neodymium hafnate pyrochlore was studied in PBE, where its lattice constant a equals 10.70 Å, its ρ equals 8.214 g/cm³ and its ⟨d_NN⟩ equals 2.154 Å. Experiment gives it a = 10.648 Å (pyrochlore) and a density of 8.38 g/cm³.